First-principles data

Mo_Ni substitutional defect at the Σ5 (310)[001] symmetric tilt GB in NiSi2 (fluorite), Ni substitutional site, 0.9 Å off the boundary plane, 1 solute/0.92 nm² by r²SCAN (remark: not checked against measurements) → energy of the segregated solute minus that of the solute on a substitutional site in bulk NiSi2 -0.30 eV